Crystal, Symmetry, Case, Method, Result
(001) tetragonal MnSi2 surface, "I4/mmm, no. 139", thickness t = 3.7 Å, DFT (PBEsol), nearest-neighbor distance averaged over all atoms 2.473 Å; separation of the film's two opposite outermost atomic planes 2.461 Å; minimum distance between any two atoms 2.460 Å
δ-Sb2Te, -, "Fe_Sb center (site 2 of 3), substitution level 1/24", N12, electronic density of states near the Fermi level (within about 0.4 eV) 0.289 states/eV per atom; spin polarization P close to the Fermi level -21.45 %; net magnetic moment of the simulation cell (spin only) 3.967 μB; largest on-site spin moment 2.995 μB